Within GLLB-SC, MgHCl (P6_3/mmc, no. 194) (+2.25% equibiaxial strain in (11-20)) is found to have a mean electron effective mass of 0.49 m_e.